DFT results

Compound & Space group & Case & Method & net magnetic moment μ [μB/atom] \\
\hline
Ni$_4$CoFe$_5$ & P2/m & (110)-oriented surface, thickness t = 8.5 Å & GGA-PBEsol & 1.75 \\